{"compound": "ilmenite-type ZnGeO3", "space_group": "R-3", "method": "r2SCAN+rVV10", "incompressibility [GPa]": 203}
{"compound": "AsSc4Te3", "space_group": "Cmmm, no. 65", "method": "r2SCAN+rVV10", "incompressibility [GPa]": 73}